Formula  System  Method  net spin moment [μB per atom]
MnFeP2O6  sheet  GGA-PBEsol  0.90